Simulation summary

Rb2PbZn2S4 (space group C2/m) by mTASK => average electron effective mass 0.49 m_e
Li2BaSrSb2 (space group P-3m1) by r2SCAN meta-GGA => average electron effective mass 0.40 m_e
CsRbCu2BrCl3 (space group Cm) by PBEsol+U => average electron effective mass 0.36 m_e
Zn6Se5S (space group P31m) by optB86b-vdW+U => average electron effective mass 0.13 m_e
ZrAgIn (space group F-43m) by SCAN (remark: doubtful: the gap is so narrow that the bands may be inverted) => average electron effective mass 0.20 m_e
Cs2PbCl4Br2 (space group I4/mmm) by DFT (PBEsol) => average electron effective mass 0.35 m_e
Cd6S2Te3Se (space group P1) by r2SCAN meta-GGA => average electron effective mass 0.10 m_e
CdSbO2I (space group P21/m) by mTASK => average electron effective mass 0.47 m_e
FrBiCl6 (space group R-3) by DFT (PBEsol) (remark: doubtful) => average electron effective mass 1.03 m_e
KLi2SbSe2S2 (space group Fmm2) by r2SCAN meta-GGA => average electron effective mass 0.64 m_e
P4O2S2TeSe (space group Cm) by rVV10 => average electron effective mass 0.22 m_e
LiTaRuSi (space group F-43m) by HLE17 => average electron effective mass 0.33 m_e